Simulation summary

[r²SCAN] orthorhombic Sc₃TiN₄ (space group Cmmm, orthorhombic): product λ⟨ω²⟩ of EPC constant and mean square phonon frequency in r2SCAN, with any SOC correction = 758 meV², α²F-weighted log-average phonon energy from r2SCAN, including any correction for SOC = 42.2 meV
[DD-r2SCANH with spin-orbit coupling] tetragonal NaInTe₂ (space group I4/mcm, tetragonal): calculated Eg = 1.46 eV
[r²SCAN] orthorhombic rubidium oxalate (space group Pbam, orthorhombic): density = 3.35 g cm⁻³, signed distance to the hull of all other phases (positive above) = 29 meV/atom, cohesive energy Ec = 5.18 eV per atom
[r²SCAN] monoclinic Sc₅SiSe₅ (space group C2/m, monoclinic): ΔHf = -1.75 eV per atom